monoclinic La3Pd4Ga2 [C2/m, #12]; r²SCAN; bulk modulus 82 GPa